DFT results

With HSEsol, we obtain for trigonal discandium carbide(112̄0) (P3̄m1, No. 164) (6.6 Å slab) (remark: doubtful: it includes the strain energy of another functional's geometry) a surface energy of 1.71 J m⁻².
Calculations on the (010) surface of LiP (P21/c) (4.9 Å film) with GGA-PBEsol yield a surface energy of 0.68 J m⁻².
With DFT-LDA, we obtain for the (101) surface of SrSc2In3 (P4/mmm) (13.8 Å film) (remark: doubtful: it includes the strain energy of another functional's geometry) a surface energy of 1.17 J m⁻².
Calculations on tetragonal CoCuTi₆(100) (I4/mmm, No. 139) (8.4 Å slab) with r2SCAN+rVV10 yield a surface energy of 2.14 J m⁻².
With r2SCAN+SOC, we obtain for hexagonal Al₃AuPt₂Zr₃(101̄0) (P6̄2m, No. 189) (17.7 Å slab) a surface energy of 2.11 J m⁻².
Calculations on the (100) surface of Ta4MoC4 (I4/m) (13.8 Å film) with PET-OMAD-S (machine-learned potential) yield a surface energy of 2.76 J m⁻².
With r²SCAN, we obtain for trigonal HfN₂Ta(101̄0) (P3̄m1, No. 164) (10.3 Å slab) a surface energy of 0.10 J m⁻².
With PET-OMat-S (machine-learned potential), we obtain for monoclinic Al₃AsGa₂Sb₄(010) (Cm, No. 8) (4.3 Å slab) a surface energy of 0.43 J m⁻².
Calculations on hexagonal CGeV₂(112̄0) (P6₃/mmc, No. 194) (5.9 Å slab) with r2SCAN+D3(BJ)-ATM yield a surface energy of 2.81 J m⁻².
With PET-MAD-S 1.6 (machine-learned potential), we obtain for hexagonal GaZr₂(112̄0) (P6₃/mmc, No. 194) (9.6 Å slab) a surface energy of 1.79 J m⁻².
Calculations on trigonal Se₃Sn₂Sr(101̄0) (P3̄m1, No. 164) (11.1 Å slab) with HSE (remark: doubtful: it includes the strain energy of another functional's geometry) yield a surface energy of 0.38 J m⁻².
Calculations on tetragonal NbPt₂(110) (I4/mmm, No. 139) (7.2 Å slab) with HISS (remark: doubtful: it includes the strain energy of another functional's geometry) yield a surface energy of 2.01 J m⁻².
Calculations on tetragonal Ag₂Bi₂Sr(100) (P4/nmm, No. 129) (4.7 Å slab) with HSE (remark: doubtful: it includes the strain energy of another functional's geometry) yield a surface energy of 0.48 J m⁻².
Calculations on tetragonal Al₂Ir₂La(100) (P4/nmm, No. 129) (12.8 Å slab) with GGA-PBEsol yield a surface energy of 1.68 J m⁻².
With SevenNet-0 (machine-learned potential), we obtain for orthorhombic F₅K₂Ti(100) (Immm, No. 71) (6.0 Å slab) a surface energy of 0.38 J m⁻².
With r²SCAN, we obtain for orthorhombic AsBaF(001) (Cmcm, No. 63) (4.3 Å slab) a surface energy of 0.54 J m⁻².